Computed values

When the (11-20) face of NaZr2AsTe2 [No. 166] (4.0 Å slab) is calculated with DFT (PBEsol), the surface energy is 0.70 J/m2.

We ran r2SCAN meta-GGA on C substituting for B in YNi4B [P6/mmm] (25% C) and found that its lattice constant a is 4.953 Å, its lattice constant c is 6.845 Å, its mean distance from the doped site to its 6 nearest neighbours is 1.979 Å and its change in volume per atom is -0.399 %.

We ran r2SCAN meta-GGA on a (100) film of CaInN (about 11 Å thick (on the ordered crystal's own axes), with Ag for the outermost In) and found that its density of states within about 0.2 eV of the Fermi level is 0.559 states/eV per atom.

We ran r2SCAN meta-GGA on a neutral La monovacancy (next to 8 La and 4 Sn) in La6SnGe [No. 123] (32-atom supercell) and found that its density of states within about 0.4 eV of the Fermi level is 1.129 states/eV per atom.

We ran DFT (PBEsol) on Zr3CuN [No. 63] and found that its formation energy is -0.95 eV/atom.

We ran mTASK on the (100) face of gallium tantalate (GaTaO4) [No. 12] (12.0 Å slab) and found that its electron affinity is 0.93 eV.

When In2B2As3Sb [No. 8] is calculated with r2SCAN meta-GGA, the shortest distance between two atoms is 2.091 Å.

We ran DFT-LDA on Au substituting for Zn (14-fold site) in PdNiZn5 [No. 123] (1 out of 20) and found that its density of states within about 0.4 eV of the Fermi level is 0.356 states/eV per atom.

When the (10-11) face of U2PN2 [No. 164] (8.7 Å slab) is calculated with DFT (PBEsol), the surface energy is 2.10 J/m2.

We ran r2SCAN meta-GGA on Zr2TiN [No. 194] and found that its formation energy is -0.93 eV/atom.

We ran PBEsol+DMFT on Mg substituting for vanadium in vanadium monoselenide (VSe) [No. 63] (1 out of 16) and found that its largest lasting moment of a d shell in the paramagnet is 2.919 μB and its largest instantaneous moment of a d shell is 3.064 μB.

When Ge substituting for Si (site 2 of 3) in YFe6Si6 [No. 191] (1 out of 18) is calculated with r2SCAN meta-GGA, the substitution energy is 0.43 eV.

We ran r²SCAN+SOC on neutral antisite Al on the Zn sublattice (site 1 of 3) in Sr2Zn4AlGe3 [No. 115] (30-atom supercell) and found that its density of states within about 0.4 eV of the Fermi level is 0.202 states/eV per atom.

We ran r2SCAN meta-GGA on the (100) surface of In2GaAlTe4 [C2] (7.0 Å film) and found that its mean distance to the nearest neighbour is 2.676 Å, its distance between the film's outermost nuclei is 7.336 Å and its shortest distance between two atoms is 2.507 Å.

When the (100) face of LaRuFeSi2 [No. 119] (6.2 Å slab) is calculated with r2SCAN meta-GGA (remark: doubtful), the work function is 3.77 eV.

We ran HSE06 hybrid DFT on a (001) surface slab of Ba4PbAt4 (roughly 11 angstroms thick, using the ordered phase's crystallographic axes, outermost astatine atoms replaced by bromine) and found that its calculated smallest direct gap is 0.986 eV.

When the (101) face of yttrium tetraboride (YB4) [No. 127] (5.2 Å slab) is calculated with TM, the work function is 3.96 eV. As measured, YB4 (phase not stated) has a work function of 3.45 eV (1890 K, effective work function, approximate, thermionic emission).

We ran HISS on neutral antisite Sb on the Ir sublattice in LaIrSbO [No. 129] (32-atom supercell) and found that its density of states within about 0.4 eV of the Fermi level is 0.164 states/eV per atom.

We ran optPBE-vdW on the (100) face of Pb3Sn2SSe4 [No. 139] (8.5 Å slab) and found that its calculated smallest direct gap is 0.899 eV.

When the (100) face of InAlO3 [No. 62] (10.5 Å slab) is calculated with HISS+SOC (remark: doubtful: it includes the strain energy of another functional's geometry), the surface energy is 1.63 J/m2.

When Hf2Pt9Sb [P4/mmm] is calculated with HSE06 hybrid DFT, the density of states within about 0.4 eV of the Fermi level is 0.257 states/eV per atom.

We ran HSE06 hybrid DFT on the (11-20) face of BaRhPd2Ga4 [No. 166] (10.6 Å slab) (remark: doubtful: it includes the strain energy of another functional's geometry) and found that its surface energy is 0.91 J/m2.

When Ba4Ir2O9 [No. 164] is calculated with DFT-LDA, the magnetic moment is 0.22 μB/atom.

We ran MGGAC on the (11-20) face of Pd2AsTe [No. 187] (7.9 Å slab) and found that its work function is 5.07 eV.

When Ba2CdZnO2S2 [No. 156] is calculated with DFT (PBEsol), the volume is 22.0 Å³/atom.

We ran r2SCAN meta-GGA on CoNi5 [No. 65] and found that its lattice constant a is 3.489 Å, its lattice constant b is 10.45 Å, its lattice constant c is 3.475 Å, its density is 9.240 g/cm³, its mean distance to the nearest neighbour is 2.451 Å and its shortest distance between two atoms is 2.445 Å.

When Hg substituting for Al (site 1 of 2) in Sc5Al3N8 [No. 10] (1 out of 6) is calculated with r2SCAN meta-GGA, the lattice constant a is 6.139 Å, the lattice constant b is 3.096 Å, the lattice constant c is 8.926 Å, the mean distance from the doped site to its 6 nearest neighbours is 2.320 Å and the change in volume per atom is 3.431 %.

We ran HSE06 hybrid DFT on the (100) surface of Ge2Si3 [C2/c] (8.7 Å film, hydrogen-capped) and found that its ionization potential is 5.39 eV.

We ran DFT (PBEsol) on neutral antisite Na on the Mn sublattice in Na2MnSnSe4 [No. 81] (32-atom supercell, referenced to the pure elements) and found that its formation energy is -0.82 eV.

When a neutral Cu interstitial in In3As2Sb [P-3m1] (24-atom cell) is calculated with mBEEF, the density of states within about 0.4 eV of the Fermi level is 0.425 states/eV per atom.

When the (100) face of KGdTe4 [No. 125] (10.1 Å slab) is calculated with DFT (PBEsol), the magnetic moment is 1.17 μB/atom.

When neutral antisite Si on the Au sublattice in V6AuSi [No. 200] (32-atom supercell) is calculated with DFT (PBEsol), the density of states within about 0.4 eV of the Fermi level is 1.194 states/eV per atom, the net spin moment of the cell is 0.001 μB and the largest spin moment on one atom is 0.000 μB.